Calculated properties

Formula  System  Theory  Remark  Result
bare amorphous InGaZnO4 plus 1.7 HCl/nm²  recoil ejection of Cl from the surface, Cl atom 0.61 Å below the topmost atom, with 1 Cl-Ga bond to the surface, 5.158 eV recoil along the outward surface normal, 1.16 nm² cell, 0 K, single trajectory  r2SCAN molecular dynamics  a learned potential made the glass  outward z-displacement of Cl at time 10.3 fs 0.53 Å; outward z-displacement of Cl at time 20.8 fs 1.00 Å; outward z-displacement of Cl at time 34.3 fs 1.52 Å; outward z-displacement of Cl at time 50.8 fs 2.04 Å; outward z-displacement of Cl at time 68.8 fs 2.51 Å; outward z-displacement of Cl at time 91.3 fs 3.03 Å
(111)-oriented copper with 18.2 × 10¹⁴ chlorine atoms/cm² added to its bare surface  recoil ejection of Cl from the surface, single trajectory, topmost Cl bonded to 2 Cu atoms of the slab and given 4.337 eV of kinetic energy along the outward normal, 0.66 nm² supercell, T = 0 K  r2SCAN molecular dynamics  -  outward z-displacement of Cl at time 10.64 fs 0.50 Å; outward z-displacement of Cl at time 23.57 fs 1.03 Å; outward z-displacement of Cl at time 39.36 fs 1.56 Å; outward z-displacement of Cl at time 58.95 fs 2.07 Å; outward z-displacement of Cl at time 78.18 fs 2.50 Å